HISS gives CaAu4Ag2 (I4/mmm) a density of states within about 0.2 eV of the Fermi level of 0.249 states/eV per atom.
HSE06 hybrid DFT gives the (10-11) surface of Mn3Ge (P63/mmc) (12.0 Å film) (remark: doubtful: it includes the strain energy of another functional's geometry) a surface energy of 1.11 J/m2.
r2SCAN meta-GGA gives Sr2Pd4InGa (C2/c) a volume of 22.9 Å³/atom.
BLYP gives Sr2AlO4 (I4/mmm) a density of states within about 0.2 eV of the Fermi level of 1.037 states/eV per atom.
r2SCAN meta-GGA predicts that a Si_Fe center in L12 FePt3 (1 in every 8 substituted) (remark: not the ground state) has a density of states within about 0.4 eV of the Fermi level of 0.749 states/eV per atom, a spin polarisation near the Fermi level of -27.61 %, a net spin moment of the cell of 33.96 μB and a largest spin moment on one atom of 3.611 μB.
r²SCAN+rVV10 predicts that a two-dimensional structure of Sb2CrS6 (C2/m) (2 ML) has a density of states within about 0.2 eV of the Fermi level of 0.338 states/eV per atom, a spin polarisation near the Fermi level of -26.38 % and a largest spin moment on one atom of 2.748 μB.
WC predicts that LaSc2Rh9 (C2/m) has a theoretical band gap of 0.00 eV.
HSE06 hybrid DFT gives Cl substituting for S (next to 1 Hf, 1 Sn and 1 Zr) in HfZrSn2S8 (C2/m) (1 in 32) a theoretical widest gap near the Fermi level of 1.234 eV and a theoretical gap between filled and empty levels of 0.000 eV.
rVV10 gives a two-dimensional structure of CaO4Cl2 (Ccce) (2 ML) a cleavage energy of 0.38 J/m2.
DFT (PBEsol) predicts that a H_i^{0} center in cubic perovskite potassium tantalate (supercell size: 40 atoms, reference: pure elements) (remark: doubtful) has a defect formation energy of 0.99 eV.
HSE06 hybrid DFT gives a Ti_Pd^{0} center in Ti3Ir2Pd (P4/mmm) (supercell size: 24 atoms, reference: pure elements) (remark: doubtful: it includes the strain energy of another functional's geometry) a defect formation energy of 1.20 eV.
TM predicts that an Al_Ge center in Sc4GeS2 (P2_1/m) (1 in every 4 substituted) (remark: doubtful: it includes the strain energy of another functional's geometry) has a substitution energy of 1.44 eV.